DFT results

According to OFR2, BaAgC2 (P4/mmm, No. 123) has a mean density of states in a window of roughly ±0.2 eV centred on E_F of 0.940 states/eV per atom.
At the mBEEF level, zinc-blende ZnO (uniaxial [110] strain of -2.4%, laterally clamped) shows a strain-induced change in total energy of 3.401 meV atom⁻¹ and an axial stress under uniaxial loading (tensile positive) of -6.060 GPa.
At the rVV10 level, AsOF (P21, No. 4) shows a mean As-site bond distance (CN = 3) of 1.836 Å.
According to DFT-PBEsol, Cs3SbF6 (R3, No. 146) has a G_H of 6.52 GPa, a Young's modulus (Voigt–Reuss–Hill average) of 17.65 GPa, a C11 of 37.35 GPa, a C12 of 24.23 GPa, a C13 of 12.39 GPa and a C33 of 21.89 GPa.
According to DFT-PBEsol, CsLi2Sb (R-3m, No. 166) (remark: without LO-TO splitting) has a highest-frequency Γ mode without LO–TO splitting of 387 cm^-1.
At the SCAN level, MgIr3 (Imm2, No. 44) (P = 6 GPa) shows an atomic volume of 13.5 Å³/atom.
According to DFT-r2SCAN, FeNi2Cu (P4/mmm, No. 123) has an atomic volume of 11.1 Å³/atom.
According to DFT (LDA), Ca2FeO3 (Immm, No. 71) (remark: doubtful) has a largest on-site spin moment of 2.090 μ_B.
At the SevenNet-l3i5 (machine-learned potential) level, BaPdInSi2 (I4mm, No. 107) shows an E_form of -0.47 eV per atom.
According to PET-MAD-S 1.6 (machine-learned potential), La6As2SbBi3 (C2/m, No. 12) (P = 3 GPa) has a min. optical phonon freq. at Γ (imag. as negative) of 44.80 cm^-1.
According to DFT-PBEsol, spinel CdAl2O4 (shear strain of +3% between the [110] and [001] directions) has a strain-induced change in total energy of 2.963 meV atom⁻¹ and a τ of 3.014 GPa.
According to PBE0, MgAgInSe3 (Cm) has a calculated smallest direct gap of 1.856 eV.
At the DFT-PBEsol level, Ta2VGeSi5 (C2, No. 5) shows a mean density of states in a window of roughly ±0.2 eV centred on E_F of 0.423 states/eV per atom, a G_H of 144.2 GPa, a Young's modulus (Voigt–Reuss–Hill average) of 344.0 GPa, a Voigt-Reuss-Hill Poisson ratio ν_VRH of 0.193, a longitudinal sound velocity v_l (polycrystalline) of 6.780 km/s and an aggregate shear-wave velocity V_S of 4.181 km/s.
According to DFT-PBEsol, CdSiAs2 (P-4m2, No. 115) has a B_0 of 65 GPa.
According to B3PW91, CsY2TlS4 (P-6m2) (on the lattice of CsY2TlSe4) has a calculated band gap E_g of 3.11 eV.
According to DFT-PBEsol, Cs2ZnCl2Br2 (I4/mmm, No. 139) has an electron band mass of 0.48 m_e.
At the DFT-HSE06 level, Au3Li (P4/mmm, No. 123) shows an E_form of -0.25 eV per atom.
According to PET-OMat-S+D3(BJ) (machine-learned potential), Ag2GeTe2S (Cmc21, No. 36) (P = 2 GPa) has an atomic volume of 25.9 Å³/atom.
At the optPBE-vdW level, cubic perovskite BaSiO3 shows a Voigt-Reuss-Hill Poisson ratio ν_VRH of 0.220, a longitudinal sound velocity v_l (polycrystalline) of 7.372 km/s, an aggregate shear-wave velocity V_S of 4.417 km/s and a Debye temperature derived from elastic moduli of 649.6 K.
At the PET-OMat-S (machine-learned potential) level, Ta3Tl (P4/mmm, No. 123) (P = 4.5 GPa) shows a min. optical phonon freq. at Γ (imag. as negative) of 112.8 cm^-1.
According to DFT-r2SCAN, Hf4GaPb (I422, No. 97) (cell parameters taken from Hf4AlPb) has a min. optical phonon freq. at Γ (imag. as negative) of 56.52 cm^-1.
According to DFT-r2SCAN, LiIrTe2 (P-3m1, No. 164) (remark: doubtful) has an electron band mass of 0.52 m_e.
According to DFT-PBEsol, Li2PbGeS4 (I-42m) has a calculated smallest direct gap of 2.242 eV.
According to MGGAC, SrPbF6 (R-3, No. 148) (remark: doubtful) has a harmonic average of the effective mass of holes over crystal directions of 4.154 m_e.